copper(II) sulphide (CuS) (F4̄3m, No. 216) / r²SCAN / orbital-resolved DOS at E_F for Cu 3d (eV⁻¹ per Cu atom) 0.63 / orbital-resolved DOS at E_F for S 3p (eV⁻¹ per S atom) 0.94
C₃H₇O₂N (P1̄, No. 2) / r²SCAN+rVV10 / B_0 11 GPa